{"compound": "freestanding rutile-type TiO2 (P42/mnm) nanosheet with (001) faces and a thickness of 10 cation layers", "system": "2×2 cell, with 4 HF taken up on each face per 84 Å² cell", "method": "LDA on r²SCAN+rVV10 geometries", "remark": "not checked against measurements; these methods wrongly put other TiO2 phases below rutile", "formation energy from bulk rutile (P42/mnm) and free HF molecules at 0 K [meV per cation]": -11.9}